DFT results

| formula | symmetry | method | remark | energy of mixing from SiO2 and SnO2 in the P6322 structure [meV/atom] |
|---|---|---|---|---|
| ordered Sn₀.₂₅Si₀.₇₅O₂ | P3 | DFT-HSE06 | doubtful: the cell and its end members may not have kept one structure | 8.716 |